Calculated properties

When Na2Li2Cl3Br (P4/mmm, no. 123) is calculated with BEEF-vdW, the electron effective mass m* is 0.42 m0. We ran DFT-PBEsol on YScInN3 (Imm2, no. 44) and found that its electron effective mass m* is 0.38 m0. We ran DFT-PBEsol on Li2GeS3 (Cc, no. 9) (remark: doubtful) and found that its electron effective mass m* is 1.15 m0. We ran DFT (LDA) on MgIn2ZnF6 (Fm-3m, no. 225) and found that its electron effective mass m* is 0.41 m0.